DFT results

Crystal & Space group & Case & Theory & Remark & Result \\
\hline
As2IrMnSr & F222, No. 22 & - & r²SCAN & - & net magnetic moment μ 0.00 μB per atom \\
BaMgSr2 & Fm-3m, No. 225 & - & vdW-DF3-opt2 & without LO-TO splitting & highest-frequency Γ mode without LO–TO splitting 121 cm^-1 \\
AlAsIn3N3 & Cm, No. 8 & - & GGA-PBEsol & doubtful: the gap is so narrow that the bands may be crossed or inverted & calculated band gap 0.05 eV \\
Sn6Zr & Fm-3m, No. 225 & using the ZrIn6 cell parameters & r²SCAN & - & mean nearest-neighbour distance 3.149 Å; ⟨dNN⟩ (Sn site, 10-fold coordination) 3.149 Å \\
Al2As4Sr3 & C2/c, No. 15 & at 1 GPa & HSEsol & - & calculated band gap 1.71 eV \\
Ag4BaSb2 & R-3m, No. 166 & - & MACE-MPA-0 (machine-learned potential) & - & polycrystalline shear modulus in the Voigt-Reuss-Hill approximation 9.58 GPa; Hill-averaged Young's modulus 26.87 GPa; elastic modulus C11 83.18 GPa; elastic modulus C12 41.61 GPa; elastic modulus C13 24.64 GPa; elastic modulus C33 69.64 GPa \\
F6RbSb & Fm-3m, No. 225 & using the CsSbF6 cell parameters & DD-PBE0 & - & calculated band gap 13.60 eV \\
Si3C & C2/m & +1.5% biaxial strain in the (001) plane & HSE06 & - & calculated band gap 0.00 eV \\